Calculated properties

Within r²SCAN+rVV10, a MgS(100)/BaMoO4(001) stack is found to have an ideal work of separation (W_sep) of 0.60 J/m^2, a shortest film–substrate distance of 2.07 Å and an interface dipole barrier of 0.88 eV. a Ti2AlC(0001)/YbPd(111) stack was studied in r²SCAN+rVV10, where its ideal work of separation (W_sep) equals 3.36 J/m^2, its shortest film–substrate distance equals 2.59 Å and its work function of the film minus that of the substrate equals 0.84 eV. Within r²SCAN+rVV10, a HfTe3(001)/CoAl(110) stack is found to have an ideal work of separation (W_sep) of 1.65 J/m^2, a shortest film–substrate distance of 2.52 Å and a work function of the film minus that of the substrate of -0.19 eV. Cmc21 Ag2GeS3(110) on P4/nmm BaZrN2(001) was studied in r²SCAN+rVV10, where its ideal work of separation (W_sep) equals 0.63 J/m^2, its shortest film–substrate distance equals 3.05 Å and its interface dipole barrier equals 3.03 eV. a Zr5Te4(100)/Ga2AsP(100) [zincblende (110)] stack was studied in r²SCAN+rVV10 (remark: this method failed a lab check: work of separation), where its ideal work of separation (W_sep) equals 0.85 J/m^2. R-3m Bi3Se4(0001) on Pnma NiSi(111) was studied in r²SCAN+rVV10, where its ideal work of separation (W_sep) equals 1.48 J/m^2, its shortest film–substrate distance equals 2.29 Å and its work function of the film minus that of the substrate equals 0.16 eV. WSi-terminated W5Si3(110) (W5Si3 type) with a Cu(111) overlayer was studied in r²SCAN+rVV10, where its separation work equals 3.74 J/m^2, its work of adhesion (limited to the metal's work of cohesion) equals 3.71 J/m^2, its Young–Dupré contact angle equals 0 degrees and its vertical distance across the interface equals 1.86 Å. Within r²SCAN+rVV10, a PdCoO2(0001)/CoGe(100) stack is found to have an ideal work of separation (W_sep) of 4.35 J/m^2, a shortest film–substrate distance of 2.35 Å and a work function of the film minus that of the substrate of -0.16 eV.